DFT results

| crystal | space group | system | functional | remark | result |
|---|---|---|---|---|---|
| Zn4Ta2O9 | P-3c1 | +3% biaxial strain in the (10-10) plane | SevenNet-l3i5+D3(BJ) (machine-learned potential) | - | strain energy 13.12 meV atom⁻¹; mean in-plane stress (negative in compression) 6.154 GPa |
| Sn7Si5 | P3m1 | under biaxial strain of -2% in the (0001) plane | DFT-PBEsol | doubtful | strain energy 7.512 meV atom⁻¹ |
| ordered In1.5Ga0.5O3 | R32 | under biaxial strain of +0.75% in the (10-10) plane | PET-OMat-S (machine-learned potential) | - | strain energy 1.064 meV atom⁻¹; mean in-plane stress (negative in compression) 1.798 GPa |
| InGa2PAs2 | P3m1 | +3% uniaxial strain along [11-20], other dimensions held | GFN1-xTB (tight binding) | - | strain energy 6.452 meV atom⁻¹; uniaxial tensile stress (negative in compression) 2.795 GPa |